crystal, symmetry, method, stiffness matrix element C11 [GPa], stiffness matrix element C12 [GPa], stiffness matrix element C13 [GPa], stiffness matrix element C22 [GPa], stiffness matrix element C23 [GPa], stiffness matrix element C33 [GPa]
ordered Cd0.2Zn0.8Se0.8S0.2, "Imm2, #44", DFT-r2SCAN, 106, 32.0, 53.1, 108, 53.9, 87.2